Computed values

According to scalar-relativistic MP2, a free pair of neutral fluorine and platinum atoms (lowest potential curve found, separated-atom asymptote set to zero) (remark: not checked against measurements) has an interaction potential at an internuclear distance of 0.6 Å of 566.7 eV and an interaction potential at an internuclear distance of 0.7 Å of 318.3 eV. At the scalar-relativistic PBE0 level, a free pair of neutral nitrogen and manganese atoms (lowest potential curve found, separated-atom asymptote set to zero) (remark: not checked against measurements) shows an interaction potential at an internuclear distance of 0.4 Å of 732.9 eV, an interaction potential at an internuclear distance of 0.45 Å of 532.2 eV, an interaction potential at an internuclear distance of 0.5 Å of 385.5 eV, an interaction potential at an internuclear distance of 0.6 Å of 200.9 eV, an interaction potential at an internuclear distance of 0.7 Å of 105.2 eV and an interaction potential at an internuclear distance of 0.8 Å of 55.96 eV. At the scalar-relativistic Hartree-Fock level, a free pair of neutral zinc and rhodium atoms (lowest potential curve found, separated-atom asymptote set to zero) (remark: not checked against measurements) shows an interaction potential at an internuclear distance of 0.7 Å of 601.0 eV, an interaction potential at an internuclear distance of 0.8 Å of 357.6 eV, an interaction potential at an internuclear distance of 0.9 Å of 222.9 eV, an interaction potential at an internuclear distance of 1 Å of 141.7 eV, an interaction potential at an internuclear distance of 1.1 Å of 91.03 eV and an interaction potential at an internuclear distance of 1.2 Å of 59.35 eV. At the scalar-relativistic MP2 level, a free pair of neutral scandium and mercury atoms (lowest potential curve found, separated-atom asymptote set to zero) (remark: not checked against measurements) shows an interaction potential at an internuclear distance of 1.1 Å of 112.7 eV, an interaction potential at an internuclear distance of 1.2 Å of 75.08 eV, an interaction potential at an internuclear distance of 1.3 Å of 50.77 eV, an interaction potential at an internuclear distance of 1.4 Å of 34.70 eV, an interaction potential at an internuclear distance of 1.5 Å of 24.01 eV and an interaction potential at an internuclear distance of 1.6 Å of 16.78 eV. At the scalar-relativistic Hartree-Fock level, a free pair of neutral aluminum and rhodium atoms (lowest potential curve found, separated-atom asymptote set to zero) (remark: not checked against measurements) shows an interaction potential at an internuclear distance of 0.2 Å of 10616.1 eV, an interaction potential at an internuclear distance of 0.25 Å of 6506.9 eV, an interaction potential at an internuclear distance of 0.3 Å of 4267.1 eV, an interaction potential at an internuclear distance of 0.35 Å of 2966.7 eV, an interaction potential at an internuclear distance of 0.4 Å of 2129.3 eV and an interaction potential at an internuclear distance of 0.45 Å of 1528.9 eV. According to scalar-relativistic LDA, a free pair of neutral tin and mercury atoms (lowest potential curve found, separated-atom asymptote set to zero) (remark: not checked against measurements) has an interaction potential at an internuclear distance of 0.4 Å of 8657.7 eV, an interaction potential at an internuclear distance of 0.45 Å of 6044.0 eV, an interaction potential at an internuclear distance of 0.5 Å of 4369.5 eV, an interaction potential at an internuclear distance of 0.6 Å of 2451.0 eV, an interaction potential at an internuclear distance of 0.7 Å of 1416.5 eV and an interaction potential at an internuclear distance of 0.8 Å of 842.3 eV. At the scalar-relativistic ωB97M-V level, a free pair of neutral titanium and bromine atoms (lowest potential curve found, separated-atom asymptote set to zero) (remark: not checked against measurements) shows an interaction potential at an internuclear distance of 2 Å of -2.275 eV and an interaction potential at an internuclear distance of 2.2 Å of -3.362 eV. According to scalar-relativistic Hartree-Fock, an isolated pair of neutral Ba and Ta atoms (lowest electronic state found, relative to the separate atoms) (remark: not checked against measurements) has an interaction potential at an internuclear distance of 0.4 Å of 8608.4 eV, an interaction potential at an internuclear distance of 0.45 Å of 5949.8 eV, an interaction potential at an internuclear distance of 0.5 Å of 4258.9 eV, an interaction potential at an internuclear distance of 0.6 Å of 2341.3 eV, an interaction potential at an internuclear distance of 0.7 Å of 1347.4 eV and an interaction potential at an internuclear distance of 0.8 Å of 806.6 eV. At the scalar-relativistic PBE0 level, a free pair of neutral cadmium and rhenium atoms (lowest potential curve found, separated-atom asymptote set to zero) (remark: not checked against measurements; lacks spin-orbit coupling, which matters here) shows an interaction potential at an internuclear distance of 1.1 Å of 170.9 eV, an interaction potential at an internuclear distance of 1.2 Å of 111.5 eV, an interaction potential at an internuclear distance of 1.3 Å of 74.05 eV, an interaction potential at an internuclear distance of 1.4 Å of 50.00 eV, an interaction potential at an internuclear distance of 1.5 Å of 34.17 eV and an interaction potential at an internuclear distance of 1.6 Å of 23.28 eV. According to scalar-relativistic ωB97M-V, a free pair of neutral sulfur and arsenic atoms (lowest potential curve found, separated-atom asymptote set to zero) (remark: not checked against measurements) has an interaction potential at an internuclear distance of 0.2 Å of 9924.6 eV, an interaction potential at an internuclear distance of 0.25 Å of 6142.4 eV, an interaction potential at an internuclear distance of 0.3 Å of 3970.1 eV, an interaction potential at an internuclear distance of 0.35 Å of 2693.2 eV, an interaction potential at an internuclear distance of 0.4 Å of 1910.9 eV and an interaction potential at an internuclear distance of 0.45 Å of 1407.3 eV. According to scalar-relativistic r2SCAN, a free pair of neutral antimony and lead atoms (lowest potential curve found, separated-atom asymptote set to zero) (remark: not checked against measurements; lacks spin-orbit coupling, which matters here) has an interaction potential at an internuclear distance of 1.2 Å of 150.4 eV, an interaction potential at an internuclear distance of 1.3 Å of 97.60 eV, an interaction potential at an internuclear distance of 1.4 Å of 63.72 eV, an interaction potential at an internuclear distance of 1.5 Å of 41.63 eV, an interaction potential at an internuclear distance of 1.6 Å of 27.00 eV and an interaction potential at an internuclear distance of 1.8 Å of 10.53 eV. According to scalar-relativistic ωB97M-V, a free pair of neutral yttrium and mercury atoms (lowest potential curve found, separated-atom asymptote set to zero) (remark: not checked against measurements) has an interaction potential at an internuclear distance of 0.35 Å of 10539.1 eV, an interaction potential at an internuclear distance of 0.4 Å of 7264.2 eV, an interaction potential at an internuclear distance of 0.45 Å of 5093.9 eV, an interaction potential at an internuclear distance of 0.5 Å of 3623.3 eV, an interaction potential at an internuclear distance of 0.6 Å of 1973.5 eV and an interaction potential at an internuclear distance of 0.7 Å of 1156.2 eV. At the scalar-relativistic ωB97M-V level, an isolated pair of neutral O and Zn atoms (lowest electronic state found, relative to the separate atoms) (remark: not checked against measurements) shows an interaction potential at an internuclear distance of 1.5 Å of -0.510 eV and an interaction potential at an internuclear distance of 1.6 Å of -1.091 eV. According to scalar-relativistic Hartree-Fock, a free pair of neutral zinc and xenon atoms (lowest potential curve found, separated-atom asymptote set to zero) (remark: not checked against measurements) has an interaction potential at an internuclear distance of 3.5 Å of 0.207 eV and an interaction potential at an internuclear distance of 3.75 Å of 0.118 eV. According to scalar-relativistic PBE0, a free pair of neutral argon and iodine atoms (lowest potential curve found, separated-atom asymptote set to zero) (remark: not checked against measurements) has an interaction potential at an internuclear distance of 1.2 Å of 86.55 eV, an interaction potential at an internuclear distance of 1.3 Å of 59.53 eV, an interaction potential at an internuclear distance of 1.4 Å of 41.15 eV, an interaction potential at an internuclear distance of 1.5 Å of 28.81 eV, an interaction potential at an internuclear distance of 1.6 Å of 20.50 eV and an interaction potential at an internuclear distance of 1.8 Å of 10.62 eV. At the scalar-relativistic PBE0 level, a free pair of neutral copper and tungsten atoms (lowest potential curve found, separated-atom asymptote set to zero) (remark: not checked against measurements) shows an interaction potential at an internuclear distance of 0.8 Å of 414.6 eV and an interaction potential at an internuclear distance of 0.9 Å of 243.3 eV.